First-principles data

tetragonal As<sub>2</sub>InLaO<sub>8</sub> (space group I-4) by r²SCAN → n<sub>o</sub> 2.018, n<sub>c</sub> 1.980
NaSbP2S6 (space group P21) by r²SCAN → refractive index n for polarisation along θ = 50° from z, φ = 180° from x 2.269, refractive index n<sub>b</sub> (E ∥ b) 2.341, refractive index n for polarisation along θ = 40° from z, φ = 0° from x 2.391
CaBi2ZrO6 (space group R3) by r²SCAN → n<sub>o</sub> 2.273, n<sub>c</sub> 2.206
monoclinic AsGeP (space group C2) by r²SCAN → refractive index n for polarisation along θ = 88° from z, φ = 0° from x 2.834, refractive index n<sub>b</sub> (E ∥ b) 3.012, refractive index n for polarisation along θ = 2° from z, φ = 180° from x 3.059
triclinic In<sub>2</sub>Se<sub>2</sub>Te<sub>2</sub>Zn (space group P1) by r²SCAN → refractive index n for polarisation along θ = 46° from z, φ = 108° from x 2.768, refractive index n for polarisation along θ = 78° from z, φ = 7° from x 2.779, refractive index n for polarisation along θ = 46° from z, φ = −95° from x 2.881
AgAlSeS (space group I212121) by r²SCAN → n<sub>a</sub> 2.387, refractive index n<sub>b</sub> (E ∥ b) 2.423, n<sub>c</sub> 2.344
rhombohedral AlCuP<sub>2</sub>S<sub>6</sub> (space group R3) by r²SCAN and r²SCAN+rVV10 → n<sub>o</sub> 2.695, n<sub>c</sub> 2.064
monoclinic GeLi<sub>2</sub>S<sub>4</sub>Zn (space group Pc) by r²SCAN → refractive index for light polarized along z 2.107, refractive index n<sub>b</sub> (E ∥ b) 2.155, n<sub>a</sub> 2.156
tetragonal AlBCu<sub>2</sub>Se<sub>4</sub> (space group I-4) by r²SCAN → n<sub>o</sub> 2.802, n<sub>c</sub> 2.786
Ga3SiCN3 (space group Pm) by r²SCAN → refractive index n<sub>b</sub> (E ∥ b) 2.351, refractive index n for polarisation along θ = 1° from z, φ = 0° from x 2.361, refractive index n for polarisation along θ = 89° from z, φ = 180° from x 2.397
orthorhombic Al<sub>5</sub>P<sub>3</sub>Se<sub>3</sub> (space group Pmm2) by r²SCAN → n<sub>a</sub> 2.526, refractive index n<sub>b</sub> (E ∥ b) 2.526, n<sub>c</sub> 2.523
LBO (LiB3O5) (space group Pna21) by r²SCAN → n<sub>a</sub> 1.576, refractive index n<sub>b</sub> (E ∥ b) 1.620, n<sub>c</sub> 1.607; vs experiment: refractive index 1.6053 (single crystal, at 1079 nm, biaxial crystal), refractive index 1.6 (single crystal)
rhombohedral BiNb<sub>3</sub>O<sub>24</sub>P<sub>6</sub> (space group R3) by r²SCAN → n<sub>o</sub> 1.859, n<sub>c</sub> 1.823
benitoite-type BaO<sub>9</sub>Si<sub>3</sub>Sn by r²SCAN → n<sub>o</sub> 1.665, n<sub>c</sub> 1.645; vs experiment: refractive index 1.685 (pabstite, at 589 nm, in the basal plane), refractive index 1.674 (pabstite, at 589 nm, along c)
rhombohedral Ga<sub>2</sub>O<sub>5</sub>Zn<sub>2</sub> (space group R3m) by r²SCAN → n<sub>o</sub> 2.016, n<sub>c</sub> 2.008
tetragonal Al<sub>2</sub>MgN<sub>4</sub>Si (space group I-42m) by r²SCAN → n<sub>o</sub> 2.043, n<sub>c</sub> 2.079
orthorhombic NbRh<sub>2</sub>Sb<sub>2</sub>Y (space group Pmn2<sub>1</sub>) by r²SCAN → n<sub>a</sub> 4.089, refractive index n<sub>b</sub> (E ∥ b) 4.073, n<sub>c</sub> 4.109
ZnP4 (space group P41212) by r²SCAN → n<sub>o</sub> 3.632, n<sub>c</sub> 3.576
orthorhombic Ba<sub>2</sub>In<sub>2</sub>O<sub>5</sub> (space group Ima2) by r²SCAN → n<sub>a</sub> 2.094, refractive index n<sub>b</sub> (E ∥ b) 2.017, n<sub>c</sub> 2.011
cinnabar-type HgSe (space group P3<sub>2</sub>21) by r²SCAN and r²SCAN+rVV10 → n<sub>o</sub> 3.049, n<sub>c</sub> 3.430; vs experiment: HgSe (F-43m): refractive index 3.46 (at 589 nm)
hexagonal Hg<sub>2</sub>INaO<sub>2</sub> (space group P6<sub>2</sub>22) by r²SCAN → n<sub>o</sub> 2.274, n<sub>c</sub> 2.055
Sr2AgCuSe2F2 (space group P-4m2) by r²SCAN → n<sub>o</sub> 2.377, n<sub>c</sub> 2.064
LiSrTa2O6(OH) (space group Ama2) by r²SCAN → n<sub>a</sub> 2.057, refractive index n<sub>b</sub> (E ∥ b) 2.059, n<sub>c</sub> 1.912
orthorhombic CdMg<sub>2</sub>S<sub>2</sub>Se (space group Cmc2<sub>1</sub>) by r²SCAN → n<sub>a</sub> 2.101, refractive index n<sub>b</sub> (E ∥ b) 2.104, n<sub>c</sub> 2.129